Computed values

Within r²SCAN+D3(BJ), rhombohedral Mg2AsPS6 (No. 146) (remark: without LO-TO splitting) is found to have a highest zone-center phonon of 572 cm⁻¹.
Within r2SCAN, triclinic ordered Cu2ZnSiSe2.5S1.5 (No. 1) (remark: without LO-TO splitting) is found to have a highest zone-center phonon of 481 cm⁻¹.
Within HSE06, Ta7Pt (I4/mmm) (remark: without LO-TO splitting) is found to have a highest zone-center phonon of 194 cm⁻¹.
Within PBEsol, Na2ScInCl6 (R3) (remark: without LO-TO splitting) is found to have a highest zone-center phonon of 277 cm⁻¹.
Within HSE06, Cu2Ga2Se3Te (C2) (+1.2% shear strain between [100] and [010]) (remark: without LO-TO splitting) is found to have a highest zone-center phonon of 243 cm⁻¹.
orthorhombic ordered TaZr0.5Ti0.5N2 (No. 65) was studied in PBEsol (remark: without LO-TO splitting), where its highest zone-center phonon equals 579 cm⁻¹.
orthorhombic Zn3S2Se (No. 36) was studied in r2SCAN (remark: without LO-TO splitting), where its highest zone-center phonon equals 325 cm⁻¹.
Ba2CaH6 (Fm-3m) was studied in r2SCAN (remark: without LO-TO splitting), where its highest zone-center phonon equals 1216 cm⁻¹.